{"formula": "CsRb₂AgF₄", "sg": "Imm2, #44", "xc": "HSE06 hybrid DFT", "volume [Å^3/atom]": 22.8}
{"formula": "Bi₃SbTe₆", "sg": "Cm, #8", "xc": "r2SCAN+D3(BJ)", "volume [Å^3/atom]": 35.1}
{"formula": "Zr₂TaRu₆Sn₃", "sg": "Cmmm, #65", "xc": "HSE06 hybrid DFT", "volume [Å^3/atom]": 16.4}
{"formula": "Sn₃PtS₇Te", "sg": "R3m, #160", "xc": "DFT (PBEsol)", "volume [Å^3/atom]": 23.9}
{"formula": "KNaNb2O6", "sg": "Pm", "case": "-2.25% biaxial strain in the (001) plane", "xc": "DFT (PBEsol)", "volume [Å^3/atom]": 12.5}
{"formula": "Ru₄Al₃Sn", "sg": "Im3̄m, #229", "xc": "DFT (PBEsol)", "volume [Å^3/atom]": 14.0}
{"formula": "Mg2Al2Se5", "sg": "P-3m1", "xc": "r2SCAN+D4", "volume [Å^3/atom]": 23.1}
{"formula": "Si₅C", "sg": "P3m1, #156", "case": "under biaxial strain of -0.8% in the (0001) plane", "xc": "Tersoff (force field)", "volume [Å^3/atom]": 16.1}